Formula & Space group & Functional & Result \\
\hline
LaMg6In2 & #123 & DFT (r2SCAN) & number of electrons in occupied 5d states per La atom 2.2; occupied La 5d band center relative to the Fermi level -1.64 eV; number of electrons in occupied 4f states per La atom 0.1; occupied La 4f band center relative to the Fermi level -1.01 eV; number of electrons in occupied 5s states per In atom 1.4; occupied In 5s band center relative to the Fermi level -5.79 eV \\
AgCuPd2F8 & C2/m & r2SCAN+U & number of electrons in occupied 4d states per Ag atom 9.7; occupied Ag 4d band center relative to the Fermi level -1.58 eV; number of electrons in occupied 3d states per Cu atom 9.1; occupied Cu 3d band center relative to the Fermi level -4.47 eV; number of electrons in occupied 4d states per Pd atom 8.2; occupied Pd 4d band center relative to the Fermi level -2.24 eV \\